Task: estimate the ωB97X-D3(BJ) result for the gas-phase reaction of NiCl2 with H2 giving the oxidative-addition product NiH2Cl2 (remark: a species has a lower, rearranged form; a species is a high-lying quintet, not what would really form).
Answer: reaction entropy ΔS_r (298 K, 1 bar) -70.1 J/(mol K) and ΔZPVE from reactants to products -10.5 kJ mol⁻¹

Task: estimate the ωB97X-D3(BJ) result for the gas-phase ligand metathesis Ir(acac)(CO)2 + BCl3 → IrCl(CO)2 + BCl2OC(CH3)(CHC(CH3)(O)) (acac: acetylacetonate).
Answer: reaction entropy ΔS_r (298 K, 1 bar) 25.3 J/(mol K) and ΔZPVE from reactants to products 1.5 kJ mol⁻¹

Task: estimate the ωB97X-D3(BJ) result for the gas-phase reaction C6H5NH2 + SiH(OSiH3)3 → H2 + Si(OSiH3)3(NHC6H5) (second reactant: a molecular model of a hydride; surface modeled: silica).
Answer: reaction entropy ΔS_r (298 K, 1 bar) -60.5 J/(mol K) and ΔZPVE from reactants to products -20.4 kJ mol⁻¹

Task: estimate the ωB97X-D3(BJ) result for the gas-phase oxygen transfer Ir(acac)(CO) + N2O → IrO(acac)(CO) + N2 (acac: acetylacetonate).
Answer: reaction entropy ΔS_r (298 K, 1 bar) 7.0 J/(mol K) and ΔZPVE from reactants to products -9.2 kJ mol⁻¹

Q: What does ωB97X-D3(BJ) give for the reaction of CuCl with CH3OH to form Cu(CH3O) and HCl in the gas phase?
A: The reaction entropy ΔS_r (298 K, 1 bar) is -1.7 J/(mol K) and the ΔZPVE from reactants to products is -12.9 kJ mol⁻¹.

Task: estimate the ωB97X-D3(BJ) result for the gas-phase oxidative addition Rh(Me-amd)(CO)2 + H2 → RhH2(Me-amd)(CO)2 (Me-amd: N,N'-dimethylacetamidinate).
Answer: reaction entropy ΔS_r (298 K, 1 bar) -110.9 J/(mol K) and ΔZPVE from reactants to products 15.0 kJ mol⁻¹

Q: What does ωB97X-D3(BJ) give for the gas-phase ligand exchange Mo(CH2CHCH2)Cp(CO)2 + AlH3 → MoH(CH2CHCH2)(CO)2 + AlH2Cp?
A: The reaction entropy ΔS_r (298 K, 1 bar) is 60.3 J/(mol K) and the ΔZPVE from reactants to products is -2.3 kJ mol⁻¹.

Q: What does ωB97X-D3(BJ) give for the gas-phase ligand exchange Ir(MeCp)(cod) + Al(CH3)3 → Ir(CH3)(cod) + Al(MeCp)(CH3)2 (cod: 1,5-cyclooctadiene)?
A: The reaction entropy ΔS_r (298 K, 1 bar) is 20.7 J/(mol K) and the ΔZPVE from reactants to products is -1.1 kJ mol⁻¹.

Task: estimate the ωB97X-D3(BJ) result for the gas-phase protolysis TaCl5 + (CH3)2NNH2 → Ta(CH3N(CH3)NH)Cl4 + HCl.
Answer: reaction entropy ΔS_r (298 K, 1 bar) -23.3 J/(mol K) and ΔZPVE from reactants to products -12.2 kJ mol⁻¹

Q: What does ωB97X-D3(BJ) give for the gas-phase oxidative addition RhCp(CO) + HCl → RhHCpCl(CO)?
A: The reaction entropy ΔS_r (298 K, 1 bar) is -149.5 J/(mol K) and the ΔZPVE from reactants to products is 13.1 kJ mol⁻¹.

Q: What does ωB97X-D3(BJ) give for the gas-phase insertion reaction of SiF2 with TiCl4 giving Ti(SiClF2)Cl3?
A: The reaction entropy ΔS_r (298 K, 1 bar) is -147.8 J/(mol K) and the ΔZPVE from reactants to products is 6.5 kJ mol⁻¹.

Task: estimate the ωB97X-D3(BJ) result for the gas-phase abstraction reaction of MoOF4 with SiCl3 to give MoOF3 and SiCl3F.
Answer: reaction entropy ΔS_r (298 K, 1 bar) 25.1 J/(mol K) and ΔZPVE from reactants to products -1.0 kJ mol⁻¹

Q: What does ωB97X-D3(BJ) give for the reaction of Ir(CH2CHCH2)(CO)3 with HI to form IrI(CO)3 and CH3CHCH2 in the gas phase?
A: The reaction entropy ΔS_r (298 K, 1 bar) is 39.0 J/(mol K) and the ΔZPVE from reactants to products is 10.1 kJ mol⁻¹.

Q: What does ωB97X-D3(BJ) give for the gas-phase reaction RuO4 + SiF(OSiH3)3 → RuO3(OSi(OSiH3)3)F (second reactant: a molecular model of a fluoride; surface modeled: silica) (remark: a species has a lower, rearranged form)?
A: The reaction entropy ΔS_r (298 K, 1 bar) is -153.6 J/(mol K) and the ΔZPVE from reactants to products is 2.4 kJ mol⁻¹.

Task: estimate the ωB97X-D3(BJ) result for vapor-phase H2 addition to OsO4 producing OsO2(OH)2.
Answer: reaction entropy ΔS_r (298 K, 1 bar) -92.6 J/(mol K) and ΔZPVE from reactants to products 32.5 kJ mol⁻¹

Task: estimate the ωB97X-D3(BJ) result for the gas-phase reaction RuO4 + B(OH)(OSiH3)2 → RuO3(OB(OSiH3)2)(OH) (second reactant: a molecular model of boron's hydroxyl; surface modeled: silica) (remark: a species has a lower, rearranged form).
Answer: reaction entropy ΔS_r (298 K, 1 bar) -156.9 J/(mol K) and ΔZPVE from reactants to products 3.9 kJ mol⁻¹

Q: What does ωB97X-D3(BJ) give for B(CH3)3 + SiH4 → CH3B(CH3)SiH3 + CH4 (silylation, gas phase)?
A: The reaction entropy ΔS_r (298 K, 1 bar) is 5.9 J/(mol K) and the ΔZPVE from reactants to products is 3.9 kJ mol⁻¹.

Q: What does ωB97X-D3(BJ) give for the gas-phase abstraction reaction of MoO2Br2 with CH3 to give MoO2Br and CH3Br?
A: The reaction entropy ΔS_r (298 K, 1 bar) is 24.0 J/(mol K) and the ΔZPVE from reactants to products is 15.5 kJ mol⁻¹.

Q: What does ωB97X-D3(BJ) give for the reaction of Zn(CH3)2 with N2H4 to form Zn(NH2NH)(CH3) and CH4 in the gas phase?
A: The reaction entropy ΔS_r (298 K, 1 bar) is -5.3 J/(mol K) and the ΔZPVE from reactants to products is -3.9 kJ mol⁻¹.

Q: What does ωB97X-D3(BJ) give for the gas-phase abstraction Ru(CH2CHCHCH2)(PhEt) + Cl → Ru(cyclo[C(CHCH3)CHCHCHCHCH])(CH2CHCHCH2) + HCl (PhEt: ethylbenzene)?
A: The reaction entropy ΔS_r (298 K, 1 bar) is 27.8 J/(mol K) and the ΔZPVE from reactants to products is -19.1 kJ mol⁻¹.

Task: estimate the ωB97X-D3(BJ) result for the gas-phase protolysis Cu(iPr-amd) + HCl → CuCl + HiPr-amd (HiPr-amd: N,N'-diisopropylacetamidine, iPr-amd: N,N'-diisopropylacetamidinate).
Answer: reaction entropy ΔS_r (298 K, 1 bar) 15.7 J/(mol K) and ΔZPVE from reactants to products 15.3 kJ mol⁻¹

Task: estimate the ωB97X-D3(BJ) result for the bimolecular gas-phase abstraction step H + SiF4 → SiF3 + HF.
Answer: reaction entropy ΔS_r (298 K, 1 bar) 58.3 J/(mol K) and ΔZPVE from reactants to products 13.6 kJ mol⁻¹

Task: estimate the ωB97X-D3(BJ) result for the gas-phase oxidative addition RhCp + CH3CH2I → Rh(C2H5)CpI.
Answer: reaction entropy ΔS_r (298 K, 1 bar) -184.3 J/(mol K) and ΔZPVE from reactants to products 5.4 kJ mol⁻¹

Q: What does ωB97X-D3(BJ) give for the gas-phase ligand exchange Co(CH2CHCH2)(CO)3 + AlH3 → CoH(CO)3 + AlH2(CH2CHCH2)?
A: The reaction entropy ΔS_r (298 K, 1 bar) is 45.2 J/(mol K) and the ΔZPVE from reactants to products is -0.5 kJ mol⁻¹.

Task: estimate the ωB97X-D3(BJ) result for the gas-phase silylation TiI4 + Si2H6 → Ti(SiH3)I3 + SiH3I.
Answer: reaction entropy ΔS_r (298 K, 1 bar) 20.7 J/(mol K) and ΔZPVE from reactants to products 1.4 kJ mol⁻¹

Task: estimate the ωB97X-D3(BJ) result for the gas-phase reaction Hf(N(CH3)2)3Cp + Si(NH2)4 → Hf(NHSi(NH2)3)(N(CH3)2)2Cp + HN(CH3)2 (second reactant: a molecular model of an amino group; surface modeled: silicon nitride) (remark: the new group bends back onto the metal, which a surface may not allow).
Answer: reaction entropy ΔS_r (298 K, 1 bar) -25.1 J/(mol K) and ΔZPVE from reactants to products 7.1 kJ mol⁻¹

Q: What does ωB97X-D3(BJ) give for the gas-phase reaction HCl + cyclo[OSiH2OSiH2] → HOSiH2OSiH2Cl (second reactant: a molecular model of a siloxane ring of two Si; surface modeled: silica)?
A: The reaction entropy ΔS_r (298 K, 1 bar) is -97.2 J/(mol K) and the ΔZPVE from reactants to products is 12.5 kJ mol⁻¹.

Task: estimate the ωB97X-D3(BJ) result for the gas-phase reaction Mo(MeCp)(CO)2(NO) + Si(OH)4 → Mo(OSi(OH)3)(CO)2(NO) + MeCpH (second reactant: a molecular model of a silanol, in a model with no Si-H; surface modeled: silica; MeCpH: 1-methylcyclopentadiene) (remark: the new group bends back onto the metal, which a surface may not allow).
Answer: reaction entropy ΔS_r (298 K, 1 bar) 8.3 J/(mol K) and ΔZPVE from reactants to products -0.2 kJ mol⁻¹

Task: estimate the ωB97X-D3(BJ) result for the gas-phase ligand-exchange reaction BCl3 + SiH(CH3)3 → BHCl2 + SiCl(CH3)3.
Answer: reaction entropy ΔS_r (298 K, 1 bar) 9.3 J/(mol K) and ΔZPVE from reactants to products 2.2 kJ mol⁻¹

Q: What does ωB97X-D3(BJ) give for vapor-phase BCl3 addition to MoOF4 producing Mo(BCl2O)ClF4?
A: The reaction entropy ΔS_r (298 K, 1 bar) is -141.0 J/(mol K) and the ΔZPVE from reactants to products is 4.4 kJ mol⁻¹.

Task: estimate the ωB97X-D3(BJ) result for the gas-phase reaction MoOCl3 + SiH3N(CH3)2 → MoO(N(CH3)2)Cl2 + SiH3Cl.
Answer: reaction entropy ΔS_r (298 K, 1 bar) -24.0 J/(mol K) and ΔZPVE from reactants to products 0.8 kJ mol⁻¹

Q: What does ωB97X-D3(BJ) give for the gas-phase silylation ZrCl4 + Si2H6 → Zr(SiH3)Cl3 + SiH3Cl?
A: The reaction entropy ΔS_r (298 K, 1 bar) is 19.4 J/(mol K) and the ΔZPVE from reactants to products is -0.1 kJ mol⁻¹.